{"compound": "4H-SiC", "system": "Vac_{Si}-Vac_{Si}", "method": "DFT-r2SCAN", "remark": "v_Si–v_Si(0) can rearrange into a lower defect; v_Si can rearrange into a lower defect", "complex binding energy (Vac_{Si}^{×} + Vac_{Si}^{×} → (Vac_{Si}-Vac_{Si})^{×}, positive if bound) [eV]": 0.09}
{"compound": "WMoSe4", "space_group": "Cmm2", "system": "W on Mo's site, in the growth that favours it most", "method": "r2SCAN+rVV10 with HSE06 band edges", "formation energy in the 0 charge state with the Fermi level at the valence band maximum [eV]": 0.04}
{"compound": "Mg2TeSe", "space_group": "I-42d, No. 122", "system": "Li_{Mg}, Δμ at the growth limit of lowest defect ΔH_f", "method": "r2SCAN+rVV10 with HSE06 band edges", "formation energy in the +1 charge state with the Fermi level at the valence band maximum [eV]": 0.85, "formation energy in the 0 charge state with the Fermi level at the valence band maximum [eV]": 1.00, "formation energy in the -1 charge state with the Fermi level at the valence band maximum [eV]": 2.05}
{"compound": "Ca3Si8P14", "space_group": "P21/c, No. 14", "system": "(100) facet, top layer P, then P, P and 2 Si, from the bulk band edges", "method": "DFT-HSE06", "ionization potential [eV]": 5.49}